First-principles data

compound & case & theory & remark & energy per atom relative to the bulk metal [eV] & binding energy per atom against free atoms (positive if bound) [eV] & energy to split into adsorbed clusters of 2 and 2 atoms [eV] \\
\hline
a 4-atom Ta cluster on Si(111), with one CH3 on each top Si atom & lowest form found, unreacted with the surface & rev-vdW-DF2 & the same calculation in r2SCAN+rVV10 missed its lab check; rests on an intact structure that is metastable against reacting with the surface & 3.70 & 4.55 & 7.36 \\